Calculated properties

Q: What does r2SCAN with a full core hole give for an O atom (neighbours Ga at 1.87 Å (which has 4 O), Zn at 1.99 Å (4 O), In at 2.04 Å (5 O)) in amorphous InGaZnO4 (cooled at 3 K/ps) (defect-free, quenched sample 2, 1 eV broadening, energy scale calibrated to ZnO's measured peak) (remark: such values missed their lab check; a learned potential made the glass)?
A: The O K-edge XANES onset energy at σ = 0.25 Mb is 531.64 eV, the centroid energy of the O K-edge absorption spectrum between 528 and 548 eV is 538.37 eV, the location of the 1st of 2 maxima in the O K-edge absorption cross-section is 534.9 eV and the energy of the 2nd of 2 maxima in the oxygen K-edge X-ray absorption spectrum is 544.8 eV.